Task: estimate the GGA-PBE result for KCuH3 [I4/mcm] (remark: doubtful).
Answer: lowest optical phonon at the zone centre (negative if imaginary) -348.3 cm⁻¹

Task: estimate the GGA-PBE result for ZrTiN2 [P4/mmm].
Answer: lowest optical phonon at the zone centre (negative if imaginary) 216.1 cm⁻¹

Q: What does GGA-PBEsol give for IrSb3 [Im-3] ([111] axis strained uniaxially by -0.8%)?
A: The lowest optical phonon at the zone centre (negative if imaginary) is 80.30 cm⁻¹.

Task: estimate the GGA-PBE result for ZrAgZnC2 [I-4m2] (-0.8% equibiaxial strain in (001)).
Answer: lowest optical phonon at the zone centre (negative if imaginary) 25.17 cm⁻¹

Q: What does GGA-PBEsol give for Al3PAs2 [P3m1] (at a pressure of 3 GPa)?
A: The lowest optical phonon at the zone centre (negative if imaginary) is 60.92 cm⁻¹ and the mean electronic relative permittivity is 8.976.

Q: What does rigid-ion Morse (force field) give for rutile TiO2 (+3% equibiaxial strain in (100), other strain components zero)?
A: The lowest optical phonon at the zone centre (negative if imaginary) is 208.3 cm⁻¹.

In experiments on unstrained BP (zinc-blende, F-43m), the electronic permittivity is 8.2.
Q: What does GGA-PBEsol give for zinc-blende BP [F-43m] (-1.5% uniaxial deformation along [111], cell otherwise fixed)?
A: The lowest optical phonon at the zone centre (negative if imaginary) is 818.5 cm⁻¹ and the mean electronic relative permittivity is 9.307.

Q: What does PET-MAD-S 1.6 (machine-learned potential) give for LiY2Zn8In [Pmmm]?
A: The lowest optical phonon at the zone centre (negative if imaginary) is 36.80 cm⁻¹.

Task: estimate the PET-OMat-S+D3(BJ) (machine-learned potential) result for Ga4AlP5 [R3m].
Answer: lowest optical phonon at the zone centre (negative if imaginary) 55.99 cm⁻¹

Task: estimate the r²SCAN result for tetragonal SrC2 [I4/mmm] ([110] axis strained uniaxially by +3%).
Answer: lowest optical phonon at the zone centre (negative if imaginary) 151.6 cm⁻¹

Q: What does non-SCC DFTB (tight binding) give for SiO2 [P6_322] (at a pressure of 2 GPa)?
A: The lowest optical phonon at the zone centre (negative if imaginary) is -30.51 cm⁻¹.

Task: estimate the GGA-PBEsol result for Mg2CdZnSe4 [R-3m].
Answer: lowest optical phonon at the zone centre (negative if imaginary) 41.95 cm⁻¹

Q: What does GFN1-xTB (tight binding) give for WMoS2Se2 [Pm]?
A: The lowest optical phonon at the zone centre (negative if imaginary) is 110.6 cm⁻¹.

Q: What does GGA-PBEsol give for WC-type MoN (-1% equibiaxial strain in (10-10))?
A: The lowest optical phonon at the zone centre (negative if imaginary) is 520.0 cm⁻¹.

Task: estimate the GGA-PBEsol result for LiInCo4Se8 [F-43m].
Answer: lowest optical phonon at the zone centre (negative if imaginary) 93.54 cm⁻¹

Task: estimate the PET-OMat-S (machine-learned potential) result for rock-salt SiC [Fm-3m] (+3% biaxial strain in the (001) plane, other dimensions held).
Answer: lowest optical phonon at the zone centre (negative if imaginary) 223.3 cm⁻¹